Calculated properties

Al(CH$_3$)$_2$F adsorbate on Mo(111) by optB88-vdW//rev-vdW-DF2 (remark: the same calculation in rev-vdW-DF2 missed its lab check on binding energies) → Gibbs free energy change on adsorption (harmonic) at 200 °C and 10 Pa -1.48 eV, Gibbs free energy change on adsorption (harmonic) at 300 °C and 10 Pa -1.18 eV, Gibbs free energy change on adsorption (harmonic) at 400 °C and 10 Pa -0.89 eV
CH3CCN(CH3)CH3 adsorbed on Al/Ni-terminated NiAl(110) by optB88-vdW//rev-vdW-DF2 (remark: the same calculation in rev-vdW-DF2 missed its lab check on binding energies) → Gibbs free energy change on adsorption (harmonic) at 200 °C and 10 Pa -0.69 eV, Gibbs free energy change on adsorption (harmonic) at 300 °C and 10 Pa -0.37 eV, Gibbs free energy change on adsorption (harmonic) at 400 °C and 10 Pa -0.05 eV
Hdmpd adsorbed on Ru(0001), Hdmpd: 2,4-dimethyl-1,3-pentadiene by optB88-vdW//rev-vdW-DF2 (remark: the same calculation in rev-vdW-DF2 missed its lab check on binding energies) → Gibbs free energy change on adsorption (harmonic) at 200 °C and 10 Pa -0.91 eV, Gibbs free energy change on adsorption (harmonic) at 300 °C and 10 Pa -0.60 eV, Gibbs free energy change on adsorption (harmonic) at 400 °C and 10 Pa -0.30 eV
SiO adsorbed on Ni-terminated δ-Ni2Si(100) (axes b < a < c) by RPBE//rev-vdW-DF2 (remark: the same calculation in rev-vdW-DF2 missed its lab check on binding energies) → Gibbs free energy change on adsorption (harmonic) at 200 °C and 10 Pa -0.60 eV, Gibbs free energy change on adsorption (harmonic) at 300 °C and 10 Pa -0.35 eV, Gibbs free energy change on adsorption (harmonic) at 400 °C and 10 Pa -0.11 eV
CH$_3$C(CH$_3$)NH adsorbed on the Si-terminated (10$\bar{1}$1) surface of hexagonal MoSi$_2$ by r²SCAN+rVV10//rev-vdW-DF2 (remark: the same calculation in rev-vdW-DF2 missed its lab check on binding energies) → Gibbs free energy change on adsorption (harmonic) at 200 °C and 10 Pa -0.64 eV, Gibbs free energy change on adsorption (harmonic) at 300 °C and 10 Pa -0.34 eV, Gibbs free energy change on adsorption (harmonic) at 400 °C and 10 Pa -0.04 eV
BH3 adsorbed on Rh(211) by rev-vdW-DF2 (remark: this method missed its lab check on binding energies) → Gibbs free energy change on adsorption (harmonic) at 200 °C and 10 Pa -1.58 eV, Gibbs free energy change on adsorption (harmonic) at 300 °C and 10 Pa -1.34 eV, Gibbs free energy change on adsorption (harmonic) at 400 °C and 10 Pa -1.09 eV
I2 on Si-terminated CoSi$_2$(111) by rev-vdW-DF2 (remark: this method missed its lab check on binding energies; some starts fell apart, so it may be short-lived) → Gibbs free energy change on adsorption (harmonic) at 200 °C and 10 Pa 0.04 eV, Gibbs free energy change on adsorption (harmonic) at 300 °C and 10 Pa 0.27 eV, Gibbs free energy change on adsorption (harmonic) at 400 °C and 10 Pa 0.50 eV
AlH(CH3)Br adsorbed on Al-terminated γ-TiAl(110) by r²SCAN+rVV10//rev-vdW-DF2 (remark: the same calculation in rev-vdW-DF2 missed its lab check on binding energies; some starts fell apart, so it may be short-lived; the slab's lower magnetic state isn't used) → Gibbs free energy change on adsorption (harmonic) at 200 °C and 10 Pa -0.67 eV, Gibbs free energy change on adsorption (harmonic) at 300 °C and 10 Pa -0.40 eV, Gibbs free energy change on adsorption (harmonic) at 400 °C and 10 Pa -0.13 eV
HCl on the silicon-terminated (021) surface of C49-phase TiSi$_2$ (lattice parameters a < c < b) by r²SCAN+rVV10//rev-vdW-DF2 (remark: the same calculation in rev-vdW-DF2 missed its lab check on binding energies) → Gibbs free energy change on adsorption (harmonic) at 200 °C and 10 Pa 0.73 eV, Gibbs free energy change on adsorption (harmonic) at 300 °C and 10 Pa 0.93 eV, Gibbs free energy change on adsorption (harmonic) at 400 °C and 10 Pa 1.12 eV
Al(C$_2$H$_5$)$_2$Cl on Al-terminated Al$_3$Ti(110) by rev-vdW-DF2 (remark: this method missed its lab check on binding energies; some starts fell apart, so it may be short-lived) → Gibbs free energy change on adsorption (harmonic) at 200 °C and 10 Pa 0.08 eV, Gibbs free energy change on adsorption (harmonic) at 300 °C and 10 Pa 0.35 eV, Gibbs free energy change on adsorption (harmonic) at 400 °C and 10 Pa 0.62 eV
SiH$_3$N(C(CH$_3$)(NCH$_3$))(CH$_3$) adsorbed at the (111) facet of Cu by rev-vdW-DF2 (remark: this method missed its lab check on binding energies; some starts fell apart, so it may be short-lived) → Gibbs free energy change on adsorption (harmonic) at 200 °C and 10 Pa 0.58 eV, Gibbs free energy change on adsorption (harmonic) at 300 °C and 10 Pa 0.89 eV, Gibbs free energy change on adsorption (harmonic) at 400 °C and 10 Pa 1.20 eV
BH$_3$ adsorbate on Ir(211) by RPBE//rev-vdW-DF2 (remark: the same calculation in rev-vdW-DF2 missed its lab check on binding energies; some starts fell apart, so it may be short-lived) → Gibbs free energy change on adsorption (harmonic) at 200 °C and 10 Pa -0.73 eV, Gibbs free energy change on adsorption (harmonic) at 300 °C and 10 Pa -0.49 eV, Gibbs free energy change on adsorption (harmonic) at 400 °C and 10 Pa -0.25 eV